H-terminated Si(001)-(2×1) under +1.5% in-plane strain, reaction Si2H6(g) + H* → SiH3* + SiH4(g) (exchange with a surface group; the molecule's Si atom gives one of its own H atoms to the leaving group, and takes the surface's) at a surface Si atom, cell cross-section 2.44 nm² parallel to the surface | transition-state theory on ωB97M-V//r²SCAN+rVV10 with a CCSD(T) cluster correction (remark: not checked against measurements) | log10 k (s⁻¹) for barrier crossing from the adsorbed state, 800 °C 3.1 | log10 k (s⁻¹) for barrier crossing from the adsorbed state, 1000 °C 4.6
amorphous SiO2 surface with an OH density of 4.1 nm⁻², reaction O-H* + (O)2SiHCl* → (O)3SiH* + HCl (later ligand exchange; following O-H* + SiHCl3 → O-SiHCl2* + HCl and then O-H* + O-SiHCl2* → (O)2SiHCl* + HCl; the grafted Si is bonded to two O of the surface), cell cross-section 1.45 nm² parallel to the surface | transition-state theory on ωB97M-V//r²SCAN+rVV10 (remark: r2SCAN+rVV10 missed its lab check on barriers; may be largely strain; one patch of a glass that a learned potential made) | log10(k/s⁻¹) at 100 °C -16.4 | log10(k/s⁻¹) at 200 °C -10.3 | log10(k/s⁻¹) at 300 °C -6.4 | log10(k/s⁻¹) at 400 °C -3.6